Computed values

Within ωB97M-V//ωB97X-D3(BJ), gaseous BMe2 (name: dimethylboron) is found to have an IE_ad of 5.87 eV.

A Si dangling bond (backed by three Si, a centre of the Pb family) near the interface of SiO2 on Si0.75Ge0.25(110) strained to Si (0.9 Å into the Si0.75Ge0.25 from interface 1, total charge 0, reaction: Si• + H2 → Si-H + H) was studied in LC-ωPBE (remark: one path at one site in one model; the released atom ends up bonded, not free; the products have a lower arrangement; the same calculation in HSE06 missed its lab check), where its activation energy of the reverse reaction equals 1.09 eV.